First-principles data

| Crystal | Space group | Case | Functional | Remark | Isotropic ⁹³Nb hyperfine coupling a [MHz] | Axial ⁹³Nb hyperfine coupling b (A∥ = a + 2b) [MHz] |
|---|---|---|---|---|---|---|
| monoclinic HfO2 | P21/c | Ba on Hf's site next to Nb on Hf's site, charge 0, spin 1/2, about C1 symmetry, nucleus: Nb with 7 O at 1.82 to 2.28 Å, part of the defect, 4.68 Å from the atom with the most spin | PBEsol on HSE06 geometries | transition-metal guests' couplings missed their lab check; this charge is never the stable one | -0.48 | 0.19 |